r²SCAN+rVV10 predicts that a short-circuited WN(0001)/Ga0.67Sc0.33N(0001)/WN(0001) capacitor with a wurtzite film and W-terminated electrodes (8 cation planes thick, ordered alloy with zigzag chains of the rarer cation, NiAs-type WN strained to fit the film, single domain, planes counted from the interface that the polarization points away from) (remark: not checked against measurements; an interface reacted) has an out-of-plane polar cation-anion offset in cation plane 1 of 1.22 Å, an out-of-plane polar cation-anion offset in cation plane 2 of 0.59 Å, an out-of-plane polar cation-anion offset in cation plane 3 of 0.58 Å, an out-of-plane polar cation-anion offset in cation plane 4 of 0.58 Å, an out-of-plane polar cation-anion offset in cation plane 5 of 0.59 Å and an out-of-plane polar cation-anion offset in cation plane 6 of 0.61 Å.
r²SCAN+rVV10 gives a shorted capacitor of wurtzite Al0.67Sc0.33N (0001) between Rh-ended RhAl(001) electrodes (8 cation planes thick, ordered alloy with zigzag chains of the rarer cation, CsCl-type RhAl strained to fit the film, abrupt single-domain model, polarized from bottom to top, with one N moved from the film's outermost layer into the electrode at the bottom interface, one per 83 Å², neutral cell, planes counted from the interface that the polarization points away from) (remark: not checked against measurements; the electrode is strained by up to 5.3%) an out-of-plane polar cation-anion offset in cation plane 1 of 0.37 Å, an out-of-plane polar cation-anion offset in cation plane 2 of 0.47 Å, an out-of-plane polar cation-anion offset in cation plane 3 of 0.47 Å, an out-of-plane polar cation-anion offset in cation plane 4 of 0.47 Å, an out-of-plane polar cation-anion offset in cation plane 5 of 0.47 Å and an out-of-plane polar cation-anion offset in cation plane 6 of 0.47 Å.